DFT results

HSE06 gives substitutional titanium (Ti_Zn) with additional hydrogen near the a-Al2O3/a-InGaZn4O7 heterointerface (at a depth of 2.3 Å in amorphous InGaZn4O7 from interface 1) (remark: one site in one model; this method missed its lab check) an isotropic Ti-47 hyperfine coupling constant of the atom with the largest spin density, charge state +2 of 29.0 MHz.